Simulation summary

PbRhTiLi in #216, +1% uniaxial strain along [001] / DFT-PBEsol / calculated energy band gap: 1.03 eV
Ir6SiGe in I-42m / DFT (r2SCAN) / ρ_calc: 18.60 g/cm³ / average nearest-neighbor distance ⟨dNN⟩: 2.479 angstrom / unit-cell edge length a: 5.264 angstrom / length of lattice vector c: 8.080 angstrom / average nearest-neighbor distance around Si (CN = 8): 2.526 angstrom / average nearest-neighbor distance around Ge (CN = 8): 2.553 angstrom